Simulation summary

When W3Mo3Cr2N8 (P3m1) is calculated with PBEsol, the elastic stiffness constant C33 is 805.2 GPa, the elastic stiffness constant C44 is 228.3 GPa and the ν_VRH is 0.245. We ran r²SCAN on BaSn3 (I4/mmm) and found that its elastic stiffness constant C33 is 66.43 GPa, its elastic stiffness constant C44 is 24.38 GPa, its ν_VRH is 0.242, its polycrystalline longitudinal sound velocity is 3.298 km/s, its S-wave velocity of the polycrystalline material is 1.925 km/s and its θD^el is 200.7 K. We ran PBEsol on TiNiGe2 (P4/nmm) and found that its elastic stiffness constant C33 is 202.3 GPa, its elastic stiffness constant C44 is 92.94 GPa, its ν_VRH is 0.261, its polycrystalline longitudinal sound velocity is 5.686 km/s, its S-wave velocity of the polycrystalline material is 3.232 km/s and its θD^el is 441.9 K. When BaRhPd2Ga4 (R-3m) is calculated with PBEsol, the elastic stiffness constant C33 is 107.3 GPa, the elastic stiffness constant C44 is 37.10 GPa, the ν_VRH is 0.321, the polycrystalline longitudinal sound velocity is 4.008 km/s, the S-wave velocity of the polycrystalline material is 2.057 km/s and the θD^el is 257.8 K. When Zr8Cu (I4/mmm) is calculated with PBEsol, the elastic stiffness constant C33 is 106.6 GPa, the elastic stiffness constant C44 is 43.14 GPa, the ν_VRH is 0.398, the polycrystalline longitudinal sound velocity is 4.252 km/s, the S-wave velocity of the polycrystalline material is 1.748 km/s and the θD^el is 213.6 K. We ran PBEsol on Ti2Ni2Zn3 (R-3m) and found that its elastic stiffness constant C33 is 228.3 GPa, its elastic stiffness constant C44 is 26.79 GPa, its ν_VRH is 0.360, its polycrystalline longitudinal sound velocity is 5.151 km/s, its S-wave velocity of the polycrystalline material is 2.411 km/s and its θD^el is 339.0 K. When La3Rh2In3 (P-62m) is calculated with HSE06, the elastic stiffness constant C33 is 89.27 GPa, the elastic stiffness constant C44 is 34.77 GPa, the ν_VRH is 0.337, the polycrystalline longitudinal sound velocity is 3.652 km/s, the S-wave velocity of the polycrystalline material is 1.813 km/s and the θD^el is 205.4 K. When Sc2CF2 (P-3m1) is calculated with rVV10, the elastic stiffness constant C33 is 57.73 GPa, the elastic stiffness constant C44 is 65.10 GPa and the ν_VRH is 0.207.